{"compound": "the first transition state in the aqueous cleavage of the Zr-O bond of Zr(OH)3-OZr(OH)3 (a cluster model of ZrO2) by HF", "system": "no further explicit waters, etchant at 1 mol/L, a path on which the metal first binds the new group; at this point: Zr-F forms and H transfer", "method": "ωB97M-V/SMD//B3LYP-D4", "Wiberg bond order (WBO) of the zirconium–oxygen bond to the leaving group": 0.84, "intrinsic atomic orbital partial charge on the central zirconium atom [e]": 1.81, "IAO charge on the leaving O [e]": -0.83, "WBI(Zr–F, forming)": 0.05}